Calculated properties

- magnesium oxide (MgO), temperature: 300, grain: 20: Boltzmann equation in PBEsol average lattice thermal conductivity at 300 K from the Boltzmann transport equation (PBEsol) 53.67 W/m·K, phonon thermal conductivity κph in the direction where it is lowest, from the Boltzmann equation with the PBEsol functional at 300 K 53.67 W/m·K, PBEsol-BTE phonon thermal conductivity anisotropy factor (maximum/minimum) at T = 300 K 1.00, mean frequency-normalised phonon broadening at 300 K from Boltzmann transport with the PBEsol functional 0.77 %, relative contribution of phonon coherences to the lattice thermal conductivity at 300 K (BTE, PBEsol) 0.41 %, mean phonon thermal conductivity κph at 300 K and 20 nm grain size from the Boltzmann transport equation with PBEsol force constants 19.27 W/m·K [lab value: thermal conductivity 37.7 W/(m K) (cubic, 311 K)]
- K5Se3 (I4/m): r2SCAN+rVV10 incompressibility 22 GPa
- Li2SiSb(221) surface (#123): r2SCAN surface formation energy 0.50 J m-2
- NbP4O12 (#60): r2SCAN density 2.86 g/cc, formation energy with respect to competing phases 27 meV/atom, cohesive energy 5.50 eV atom⁻¹
- chalcopyrite zinc silicon arsenide, temperature: 300: r2SCAN+rVV10 lattice thermal conductivity along the c axis at 300 K (BTE, r2SCAN) 21.22 W/m·K [lab value: thermal conductivity 14 W/(m K) (298 K)]
- Th3Sb4 (thorium antimonide) (#220), temperature: 600, bands: hse06, carriers: electrons, doping: 19: perturbation theory (r2SCAN) optical dielectric constant (AMSET input) 26.1
- Mg2SnGeSb4 (#82): HSE06 computed Eg (direct) 0.94 eV
- La4As3 (lanthanum arsenide) (#220): PBEsol with the coupling to phonons electronic specific heat coefficient γ 31.61 mJ/(mol K²)